Computed values

According to r²SCAN+rVV10, CeO<sub>8</sub>P<sub>2</sub>Sr [C2/m] has a volume of 14.1 Å³/atom. At the Boltzmann equation in r²SCAN level, CaMgGeO4 [Pnma] shows a share of the lattice thermal conductivity that is tunnelling between modes at 300 K by the Boltzmann equation in r2SCAN of 5.49 %, a ratio of the best direction's lattice thermal conductivity to the worst's at 300 K by the Boltzmann equation in r2SCAN of 1.57, a lattice thermal conductivity in r2SCAN at 300 K in the worst direction of 5.09 W/(m K), a mean width of the phonons, as a share of their frequency, at 300 K by the Boltzmann equation in r2SCAN of 1.63 % and a mean lattice thermal conductivity at 300 K by the Boltzmann equation in r2SCAN of 6.82 W/(m K). According to Meep, on r²SCAN+rVV10, Ho<sub>2</sub>InTe [Cmcm] has a wire-grid extinction ratio at 365 nm of 18.3 dB and a wire-grid transmittance at 365 nm of 68 %. At the r²SCAN+rVV10 level, CdGaSSb [Pmn2<sub>1</sub>] (temperature: 300) shows a lattice thermal conductivity in its best direction at 300 K by the Boltzmann equation in r2SCAN of 11.19 W/(m K), a mean lattice thermal conductivity with one isotope of each element at 300 K by the Boltzmann equation in r2SCAN of 9.50 W/(m K), a share of the heat-carrying phonons' scattering that is by four-phonon collisions at 300 K by the Boltzmann equation in r2SCAN of 16.7 %, a free path beyond which half of the heat is carried at 300 K by the Boltzmann equation in r2SCAN of 204.3 nm, a lattice thermal conductivity along a at 300 K by the Boltzmann equation in r2SCAN of 11.19 W/(m K) and a lattice thermal conductivity along b at 300 K by the Boltzmann equation in r2SCAN of 7.78 W/(m K). At the DFT (r2SCAN) level, AlCoFe<sub>2</sub> [Immm] shows a volume of 11.9 Å³/atom. According to DFT (r2SCAN), LiZnAsO4 [Imma] has a bulk modulus of 120 GPa. At the DFT (r2SCAN) level, a (105)-oriented surface of Cl<sub>2</sub>Cu<sub>3</sub>O<sub>4</sub>Sr<sub>2</sub> [I4/mmm] (remark: may be polar) shows a surface energy of 0.66 J/m2. According to r²SCAN+rVV10, SrAs2P [C2/m] has a formation energy of -0.75 eV/atom. At the DFT (r2SCAN) level, CCuNSe [R3m] shows an electron-phonon coupling λ with 0.1 holes per atom in r2SCAN of 0.20, a logarithmic mean energy of the phonons that couple with 0.1 holes per atom in r2SCAN of 10.0 meV, a superconducting temperature by anisotropic theory with 0.1 holes per atom in r2SCAN of 0.0 K and a superconducting temperature with 0.1 holes per atom in r2SCAN of 0.0 K. According to DFT (r2SCAN), CHfTa [Pnma] has a ratio of the second-greatest to the greatest of the three principal plasma energies of 0.61, a share of sunlight that a flat surface absorbs of 49 %, a transmittance of daylight through a film 200 nm thick of 0.00 %, a plasmonic quality −ε1/ε2 at 555 nm of 0.00, a reflectance at 555 nm of 48 % and a contrast of the reflectance between polarisations at 555 nm of 4 points. At the hybrid DFT (HSE06) level, BeS<sub>4</sub>Zn<sub>3</sub> [R3m] (temperature: 300) shows a lattice thermal conductivity in its best direction at 300 K by the Boltzmann equation in HSE06 of 17.42 W/(m K), a mean lattice thermal conductivity with one isotope of each element at 300 K by the Boltzmann equation in HSE06 of 18.08 W/(m K), a share of the heat-carrying phonons' scattering that is by four-phonon collisions at 300 K by the Boltzmann equation in HSE06 of 10.0 %, a free path beyond which half of the heat is carried at 300 K by the Boltzmann equation in HSE06 of 129.8 nm, a lattice thermal conductivity along a at 300 K by the Boltzmann equation in HSE06 of 17.42 W/(m K) and a lattice thermal conductivity along b at 300 K by the Boltzmann equation in HSE06 of 17.42 W/(m K). According to DFT (r2SCAN), LiCaPd [Pnma] has a bulk modulus of 42 GPa. According to r²SCAN+U, K2Fe4O7 [P-31m] has a volume of 12.4 Å³/atom. According to DFT (r2SCAN), a (11-1)-oriented surface of ordered Hf<sub>0.75</sub>Zr<sub>0.25</sub>O<sub>2</sub> [P1] has a surface energy of 1.44 J/m2. According to time-dependent r²SCAN, PPt<sub>5</sub>Ti [P4/mmm] has a main peak of electron energy loss by TDDFT of 28.5 eV. At the DFT (r2SCAN) level, BaSr2Au2 [R-3] shows a formation energy of -0.66 eV/atom.